Relaxed structures from a DFT study of a Ga vacancy near the interface of pseudomorphic Al0.5Ga0.5N on GaN(0001)

They can include metastable forms and reference structures, such as a clean host or a free molecule. Learned potentials proposed many of the starting structures, and made any amorphous part.

A periodic cell (Al80Ga239N320, charge -1, net moment 2 μB), relaxed in HSE06:
639
Lattice="12.7344 11.0283 0 -12.7344 11.0283 0 0 0 25.6158" pbc="T T T"
N 1.465 4.664 0.617
N 4.995 4.719 0.641
N -9.551 12.616 0.597
N -0.011 1.839 0.723
N -4.789 4.593 0.683
N -1.618 4.589 0.733
N -6.37 7.349 0.683
N -3.183 7.353 0.728
N -0.011 7.379 0.686
N 3.177 7.365 0.723
N 6.363 7.361 0.685
N -11.15 10.107 0.729
N -7.955 10.102 0.684
N -4.772 10.108 0.728
N -1.598 10.118 0.683
N 1.59 10.12 0.727
N 4.769 10.112 0.684
N 7.958 10.113 0.727
N 11.134 10.108 0.684
N -6.358 12.862 0.726
N -3.185 12.868 0.683
N 0.001 12.872 0.728
N 3.179 12.869 0.683
N 6.364 12.869 0.728
N 9.54 12.864 0.682
N -4.768 15.62 0.685
N -1.588 15.627 0.727
N 1.589 15.626 0.683
N 4.772 15.627 0.728
N -3.187 18.381 0.729
N -0.006 18.379 0.683
N 3.184 18.385 0.728
Ga -3.193 3.675 1.338
Ga 0.05 3.703 1.34
Ga -4.777 6.427 1.335
Ga -1.573 6.428 1.341
Ga 1.587 6.378 1.326
Ga -6.367 9.181 1.34
Ga -3.174 9.189 1.349
Ga -0.008 9.188 1.338
Ga 6.359 9.195 1.339
Ga -1.597 11.946 1.338
Ga 4.767 11.945 1.337
Ga 11.133 11.953 1.337
Ga -3.182 14.702 1.341
Ga 3.176 14.704 1.337
Ga -4.789 17.459 1.339
Ga 1.585 17.462 1.337
Ga -0.013 20.215 1.338
Ga 4.752 6.477 1.379
Ga -9.549 9.2 1.351
Ga 3.177 9.193 1.351
Ga 9.552 9.195 1.351
Ga -7.927 11.936 1.375
Ga -4.762 11.944 1.354
Ga -11.182 11.955 1.379
Ga 1.595 11.953 1.35
Ga 7.961 11.953 1.35
Ga -6.332 14.676 1.387
Ga 0.006 14.71 1.351
Ga 6.368 14.709 1.35
Ga -1.591 17.466 1.351
Ga 4.779 17.467 1.35
N -3.191 3.674 3.301
N -0.002 3.675 3.306
N -4.778 6.431 3.298
N -1.591 6.434 3.303
N 1.589 6.437 3.298
N 4.779 6.441 3.316
N -9.549 9.191 3.308
N -6.368 9.186 3.3
N -3.182 9.191 3.306
N -0.004 9.194 3.302
N 3.184 9.194 3.308
N 6.365 9.192 3.3
N 9.551 9.192 3.307
N -11.144 11.944 3.316
N -7.95 11.936 3.312
N -4.772 11.947 3.309
N -1.594 11.949 3.3
N 4.772 11.948 3.299
N 7.959 11.949 3.307
N 11.139 11.946 3.299
N 1.593 11.951 3.307
N -6.351 14.701 3.32
N -3.181 14.704 3.301
N 0.003 14.707 3.307
N 3.18 14.705 3.298
N 6.366 14.706 3.307
N -4.777 17.461 3.3
N -1.591 17.463 3.307
N 1.589 17.461 3.298
N 4.776 17.463 3.306
N -0.004 20.216 3.299
N 3.206 3.665 3.428
Ga 0.002 1.85 3.934
Ga -4.773 4.595 3.936
Ga -1.582 4.592 3.924
Ga 1.637 4.571 3.886
Ga 4.747 4.576 3.922
Ga -3.179 7.348 3.929
Ga 0.009 7.345 3.928
Ga 3.173 7.343 3.934
Ga -6.364 7.35 3.937
Ga 6.364 7.352 3.941
Ga -11.144 10.113 3.937
Ga -7.958 10.108 3.944
Ga -4.775 10.107 3.935
Ga -1.59 10.109 3.936
Ga 1.589 10.107 3.933
Ga 4.773 10.108 3.936
Ga 7.957 10.11 3.934
Ga 11.143 10.114 3.936
Ga -9.546 12.904 3.924
Ga -6.369 12.866 3.949
Ga -3.183 12.868 3.939
Ga -0.001 12.866 3.933
Ga 3.183 12.867 3.936
Ga 6.365 12.866 3.933
Ga 9.553 12.869 3.936
Ga -4.773 15.626 3.944
Ga -1.592 15.624 3.935
Ga 1.593 15.625 3.937
Ga 4.774 15.624 3.933
Ga -3.187 18.381 3.934
Ga -0.001 18.383 3.937
Ga 3.182 18.382 3.933
N -0.002 1.836 5.898
N -4.778 4.595 5.896
N -1.597 4.595 5.892
N 1.579 4.603 5.9
N 4.799 4.607 5.915
N -6.367 7.35 5.896
N -3.185 7.352 5.892
N -0.002 7.357 5.894
N 3.184 7.355 5.898
N 6.372 7.358 5.899
N -11.146 10.102 5.897
N -7.956 10.102 5.901
N -4.775 10.108 5.896
N -1.593 10.112 5.896
N 1.591 10.112 5.895
N 4.775 10.111 5.896
N 7.959 10.111 5.894
N 11.142 10.109 5.896
N -9.549 12.841 5.916
N -6.365 12.864 5.906
N -3.183 12.867 5.898
N 0 12.867 5.894
N 3.183 12.868 5.896
N 6.365 12.867 5.894
N 9.55 12.866 5.896
N -4.767 15.625 5.902
N -1.59 15.623 5.895
N 1.592 15.624 5.896
N 4.774 15.623 5.894
N -3.183 18.381 5.895
N -0.001 18.379 5.896
N 3.183 18.379 5.894
Ga -3.181 3.678 6.523
Ga 0.005 3.682 6.518
Ga 3.184 3.676 6.477
Ga -4.773 6.432 6.525
Ga -1.59 6.431 6.52
Ga 1.59 6.426 6.518
Ga 4.776 6.432 6.528
Ga -9.552 9.19 6.528
Ga -6.366 9.188 6.528
Ga -3.183 9.188 6.525
Ga 0 9.188 6.523
Ga 3.182 9.187 6.525
Ga 6.367 9.192 6.527
Ga 9.55 9.191 6.526
Ga -11.141 11.946 6.527
Ga -7.962 11.945 6.532
Ga -4.776 11.946 6.53
Ga -1.592 11.947 6.527
Ga 1.591 11.946 6.526
Ga 4.775 11.947 6.526
Ga 7.959 11.949 6.525
Ga 11.145 11.95 6.525
Ga -6.367 14.708 6.533
Ga -3.182 14.705 6.529
Ga 0 14.704 6.527
Ga 3.184 14.705 6.527
Ga 6.366 14.704 6.526
Ga -4.776 17.463 6.528
Ga -1.593 17.461 6.527
Ga 1.592 17.462 6.527
Ga 4.775 17.461 6.526
Ga -0.001 20.218 6.527
N -3.186 3.676 8.484
N -0.004 3.674 8.488
N 3.185 3.675 8.47
N -4.776 6.433 8.485
N -1.593 6.433 8.485
N 1.591 6.437 8.486
N 4.776 6.438 8.494
N -9.552 9.188 8.49
N -6.366 9.188 8.488
N -3.184 9.189 8.488
N -0.001 9.192 8.485
N 3.183 9.193 8.488
N 6.367 9.193 8.487
N 9.549 9.19 8.488
N -11.147 11.943 8.493
N -7.955 11.943 8.494
N -4.773 11.945 8.491
N -1.591 11.948 8.486
N 1.591 11.949 8.488
N 4.774 11.949 8.486
N 7.957 11.948 8.488
N 11.14 11.946 8.486
N -6.362 14.702 8.496
N -3.182 14.704 8.489
N 0 14.705 8.489
N 3.183 14.705 8.486
N 6.365 14.704 8.488
N -4.775 17.462 8.488
N -1.593 17.461 8.489
N 1.591 17.461 8.486
N 4.774 17.461 8.488
N -0.002 20.217 8.487
Ga -0.002 1.838 9.116
Ga -4.774 4.595 9.115
Ga -1.592 4.594 9.115
Ga 1.597 4.593 9.101
Ga 4.769 4.592 9.107
Ga -6.366 7.351 9.117
Ga -3.184 7.35 9.117
Ga 0.002 7.352 9.112
Ga 3.18 7.352 9.116
Ga 6.367 7.354 9.117
Ga -11.145 10.109 9.12
Ga -7.958 10.109 9.118
Ga -4.776 10.107 9.12
Ga -1.591 10.109 9.115
Ga 1.59 10.108 9.117
Ga 4.775 10.11 9.116
Ga 7.957 10.109 9.119
Ga 11.143 10.11 9.116
Ga -9.551 12.872 9.104
Ga -6.368 12.865 9.121
Ga -3.182 12.867 9.118
Ga -0.001 12.866 9.12
Ga 3.184 12.867 9.116
Ga 6.365 12.866 9.119
Ga 9.551 12.868 9.114
Ga -4.774 15.624 9.119
Ga -1.593 15.623 9.121
Ga 1.592 15.624 9.117
Ga 4.774 15.623 9.119
Ga -3.186 18.38 9.12
Ga 0 18.381 9.117
Ga 3.182 18.38 9.12
N -0.005 1.836 11.08
N -4.775 4.596 11.074
N -1.596 4.594 11.079
N 1.593 4.596 11.068
N 4.772 4.594 11.076
N -6.366 7.352 11.075
N -3.188 7.351 11.079
N 0 7.354 11.073
N 3.18 7.352 11.08
N 6.37 7.355 11.077
N -11.146 10.106 11.082
N -7.958 10.108 11.077
N -4.779 10.107 11.082
N -1.591 10.111 11.075
N 1.588 10.109 11.08
N 4.777 10.111 11.075
N 7.956 10.108 11.081
N 11.143 10.11 11.075
N -9.549 12.867 11.07
N -6.369 12.864 11.084
N -3.182 12.867 11.077
N -0.003 12.865 11.081
N 3.185 12.868 11.075
N 6.363 12.865 11.08
N 9.551 12.867 11.074
N -4.772 15.625 11.078
N -1.594 15.622 11.082
N 1.593 15.624 11.076
N 4.772 15.622 11.081
N -3.186 18.379 11.082
N 0.001 18.381 11.076
N 3.18 18.377 11.082
Ga -3.186 3.675 11.714
Ga 0.002 3.678 11.699
Ga 3.18 3.675 11.708
Ga -4.778 6.431 11.715
Ga -1.591 6.434 11.702
Ga 1.588 6.43 11.71
Ga 4.776 6.433 11.7
Ga -9.55 9.191 11.706
Ga -6.37 9.188 11.717
Ga -3.182 9.191 11.704
Ga -0.003 9.188 11.714
Ga 3.184 9.191 11.704
Ga 6.364 9.189 11.716
Ga 9.551 9.192 11.705
Ga -11.141 11.949 11.7
Ga -7.964 11.946 11.713
Ga -4.774 11.948 11.706
Ga -1.595 11.945 11.716
Ga 1.593 11.948 11.705
Ga 4.772 11.946 11.716
Ga 7.96 11.949 11.705
Ga 11.139 11.946 11.714
Ga -6.368 14.706 11.702
Ga -3.187 14.703 11.717
Ga 0.001 14.705 11.707
Ga 3.18 14.703 11.717
Ga 6.368 14.705 11.705
Ga -4.779 17.461 11.717
Ga -1.591 17.462 11.706
Ga 1.588 17.46 11.717
Ga 4.776 17.462 11.706
Ga -0.004 20.217 11.716
N -3.216 3.659 13.683
N 0.029 3.694 13.656
N 3.152 3.659 13.68
N -4.807 6.416 13.684
N 1.56 6.416 13.68
N -1.563 6.451 13.658
N 4.805 6.451 13.658
N -9.521 9.207 13.661
N -6.398 9.172 13.685
N -3.154 9.208 13.66
N -0.031 9.174 13.683
N 3.213 9.209 13.66
N 6.336 9.174 13.684
N 9.58 9.208 13.661
N -7.99 11.929 13.683
N -1.622 11.93 13.685
N 4.744 11.931 13.684
N 11.11 11.929 13.683
N -11.113 11.964 13.658
N -4.745 11.965 13.662
N 1.621 11.966 13.661
N 7.988 11.965 13.66
N -6.337 14.722 13.659
N -3.214 14.687 13.686
N 0.03 14.722 13.662
N 3.152 14.687 13.685
N 6.396 14.722 13.661
N -4.806 17.445 13.685
N 1.56 17.444 13.686
N -1.562 17.479 13.662
N 4.805 17.479 13.661
N -0.032 20.2 13.685
Ga 0.001 1.84 14.273
Al -4.778 4.595 14.264
Ga -1.59 4.597 14.274
Al 1.59 4.595 14.259
Ga 4.776 4.597 14.273
Al -6.369 7.351 14.265
Ga -3.182 7.353 14.277
Al -0.002 7.352 14.261
Ga 3.185 7.354 14.273
Al 6.364 7.352 14.262
Ga -11.142 10.111 14.276
Al -7.961 10.109 14.263
Ga -4.774 10.11 14.278
Al -1.594 10.108 14.264
Ga 1.593 10.111 14.277
Al 4.773 10.109 14.264
Ga 7.96 10.111 14.278
Al 11.14 10.109 14.264
Al -9.553 12.866 14.26
Ga -6.366 12.868 14.275
Al -3.185 12.866 14.265
Ga 0.001 12.868 14.279
Al 3.181 12.866 14.265
Ga 6.368 12.868 14.278
Al 9.548 12.866 14.263
Al -4.778 15.623 14.264
Ga -1.59 15.625 14.279
Al 1.59 15.623 14.266
Ga 4.777 15.625 14.279
Ga -3.182 18.382 14.278
Al -0.002 18.38 14.265
Ga 3.185 18.382 14.279
N 0.027 1.854 16.232
N -4.81 4.577 16.16
N -1.565 4.612 16.232
N 1.558 4.577 16.155
N 4.803 4.612 16.232
N -6.401 7.333 16.161
N -0.034 7.335 16.157
N 6.334 7.335 16.159
N -3.157 7.369 16.234
N 3.211 7.37 16.232
N -11.115 10.125 16.234
N -7.992 10.09 16.16
N -4.748 10.126 16.236
N -1.626 10.091 16.16
N 1.619 10.127 16.234
N 4.742 10.092 16.16
N 7.987 10.127 16.236
N 11.108 10.09 16.16
N -9.584 12.847 16.157
N -3.216 12.848 16.161
N 3.15 12.848 16.162
N 9.516 12.848 16.159
N -6.339 12.883 16.234
N 0.028 12.884 16.237
N 6.394 12.884 16.236
N -4.808 15.605 16.16
N -1.564 15.64 16.238
N 1.558 15.605 16.163
N 4.803 15.64 16.237
N -3.156 18.398 16.236
N -0.034 18.361 16.162
N 3.211 18.396 16.237
Ga -3.194 3.671 16.803
Al 0.003 3.68 16.794
Ga 3.173 3.671 16.799
Ga -4.785 6.428 16.805
Al -1.588 6.437 16.797
Ga 1.581 6.429 16.799
Al 4.779 6.437 16.796
Al -9.547 9.193 16.799
Ga -6.377 9.185 16.804
Al -3.179 9.193 16.8
Ga -0.01 9.185 16.803
Al 3.187 9.194 16.797
Ga 6.356 9.186 16.804
Al 9.554 9.194 16.8
Ga -7.97 11.942 16.801
Ga -1.602 11.942 16.805
Ga 4.765 11.943 16.805
Ga 11.131 11.942 16.802
Al -11.139 11.95 16.796
Al -4.771 11.95 16.799
Al 1.596 11.951 16.801
Al 7.963 11.951 16.8
Al -6.363 14.708 16.797
Ga -3.194 14.699 16.805
Al 0.004 14.708 16.802
Ga 3.173 14.699 16.806
Al 6.372 14.708 16.801
Ga -4.786 17.457 16.803
Al -1.588 17.465 16.802
Ga 1.581 17.457 16.806
Al 4.78 17.465 16.802
Ga -0.011 20.214 16.804
N 0.031 3.696 18.686
N -1.56 6.454 18.689
N 4.809 6.454 18.689
N -9.518 9.209 18.692
N -3.15 9.21 18.694
N 3.216 9.213 18.69
N 9.582 9.21 18.694
N -11.11 11.966 18.689
N -4.741 11.966 18.692
N 1.625 11.968 18.695
N 7.991 11.968 18.694
N -6.334 14.725 18.69
N 0.033 14.725 18.696
N 6.4 14.725 18.695
N -1.56 17.482 18.696
N 4.808 17.482 18.696
N -3.218 3.658 18.76
N 3.151 3.658 18.756
N -4.808 6.415 18.764
N 1.558 6.417 18.755
N -6.399 9.171 18.762
N -0.033 9.174 18.76
N 6.334 9.174 18.762
N -7.992 11.928 18.759
N -1.624 11.93 18.764
N 4.742 11.931 18.764
N 11.107 11.928 18.759
N -3.216 14.686 18.763
N 3.151 14.687 18.765
N -4.808 17.444 18.761
N 1.559 17.444 18.765
N -0.034 20.2 18.762
Ga 0.005 1.844 19.326
Al -4.782 4.592 19.334
Ga -1.585 4.601 19.331
Al 1.583 4.593 19.324
Ga 4.782 4.601 19.328
Al -6.373 7.349 19.334
Al -0.008 7.349 19.329
Ga -3.175 7.356 19.335
Ga 3.19 7.359 19.327
Al 6.36 7.35 19.33
Ga -11.136 10.113 19.33
Al -7.966 10.105 19.33
Ga -4.767 10.114 19.335
Al -1.598 10.106 19.334
Ga 1.599 10.114 19.334
Al 4.768 10.107 19.333
Ga 7.965 10.115 19.335
Al 11.134 10.107 19.333
Al -9.559 12.863 19.327
Ga -6.359 12.871 19.328
Al -3.19 12.863 19.333
Ga 0.007 12.871 19.336
Al 3.176 12.864 19.334
Ga 6.374 12.872 19.335
Al 9.543 12.864 19.333
Al -4.782 15.621 19.331
Ga -1.585 15.629 19.336
Al 1.585 15.621 19.335
Ga 4.783 15.629 19.336
Ga -3.178 18.386 19.335
Al -0.008 18.378 19.334
Ga 3.191 18.386 19.336
N -4.812 4.575 21.225
N 1.553 4.577 21.21
N -6.403 7.332 21.226
N -0.039 7.334 21.216
N 6.332 7.335 21.22
N -7.995 10.086 21.22
N -1.628 10.09 21.225
N 4.739 10.091 21.224
N 11.105 10.089 21.224
N -9.588 12.845 21.217
N -3.219 12.847 21.225
N 3.147 12.847 21.226
N 9.513 12.847 21.223
N -4.81 15.605 21.221
N 1.555 15.605 21.227
N -0.038 18.36 21.226
N 0.025 1.854 21.279
N -1.565 4.615 21.285
N 4.805 4.614 21.287
N -3.154 7.37 21.295
N 3.214 7.375 21.281
N -11.115 10.124 21.288
N -4.746 10.127 21.295
N 1.62 10.128 21.293
N 7.987 10.128 21.295
N -6.335 12.883 21.285
N 0.029 12.885 21.296
N 6.395 12.885 21.295
N -1.563 15.642 21.296
N 4.804 15.642 21.296
N -3.156 18.398 21.296
N 3.213 18.399 21.296
Ga -3.192 3.672 21.868
Al 0.002 3.679 21.858
Ga 3.165 3.675 21.852
Ga -4.784 6.427 21.867
Al -1.584 6.435 21.869
Ga 1.58 6.43 21.859
Al 4.776 6.442 21.855
Al -9.548 9.195 21.866
Ga -6.378 9.185 21.865
Al -3.178 9.192 21.868
Ga -0.011 9.181 21.867
Al 3.187 9.193 21.865
Ga 6.354 9.185 21.866
Al 9.554 9.194 21.867
Al -11.146 11.949 21.851
Ga -7.967 11.941 21.851
Ga -1.603 11.941 21.866
Ga 4.764 11.942 21.866
Ga 11.131 11.944 21.865
Al -4.771 11.95 21.866
Al 1.595 11.95 21.867
Al 7.963 11.952 21.867
Al -6.362 14.706 21.856
Ga -3.196 14.699 21.865
Al 0.004 14.708 21.867
Ga 3.172 14.699 21.866
Al 6.372 14.709 21.867
Ga -4.79 17.456 21.866
Al -1.589 17.466 21.867
Ga 1.58 17.457 21.866
Al 4.78 17.466 21.868
Ga -0.013 20.214 21.865
N 0.027 3.686 23.735
N 4.805 6.46 23.744
N -11.118 11.966 23.739
N -6.332 14.72 23.746
N -3.22 3.657 23.821
N 3.145 3.658 23.808
N -4.81 6.414 23.823
N 1.562 6.426 23.796
N -1.553 6.451 23.76
N -9.518 9.215 23.762
N -6.402 9.172 23.823
N -3.149 9.21 23.761
N -0.035 9.172 23.821
N 3.217 9.215 23.758
N 6.33 9.171 23.823
N 9.582 9.21 23.761
N -7.988 11.928 23.803
N -1.627 11.929 23.823
N 4.739 11.93 23.823
N 11.104 11.926 23.82
N -4.741 11.968 23.761
N 1.625 11.97 23.761
N 7.99 11.968 23.76
N -3.22 14.686 23.823
N 0.033 14.727 23.762
N 3.148 14.687 23.823
N 6.4 14.726 23.761
N -4.815 17.441 23.824
N 1.556 17.445 23.824
N -1.56 17.483 23.762
N 4.809 17.484 23.762
N -0.037 20.2 23.823
Ga 4.758 4.594 24.346
Al -9.562 12.873 24.341
Ga 0.003 1.85 24.391
Al -4.777 4.593 24.401
Ga -1.574 4.593 24.406
Al 1.573 4.6 24.434
Al 0.004 7.343 24.411
Al 6.353 7.348 24.401
Al -6.37 7.351 24.4
Ga -3.171 7.351 24.394
Ga 3.179 7.353 24.39
Ga -11.142 10.121 24.393
Al -7.964 10.113 24.4
Ga -4.769 10.111 24.392
Al -1.595 10.106 24.402
Ga 1.594 10.111 24.392
Al 4.767 10.107 24.401
Ga 7.96 10.113 24.392
Al 11.135 10.11 24.401
Ga -6.366 12.871 24.387
Al -3.189 12.865 24.4
Ga 0.004 12.87 24.392
Al 3.178 12.865 24.4
Ga 6.371 12.871 24.392
Al 9.545 12.867 24.4
Al -4.787 15.619 24.401
Ga -1.59 15.628 24.391
Al 1.586 15.624 24.4
Ga 4.78 15.628 24.392
Ga -3.184 18.384 24.393
Al -0.007 18.381 24.4
Ga 3.188 18.389 24.393
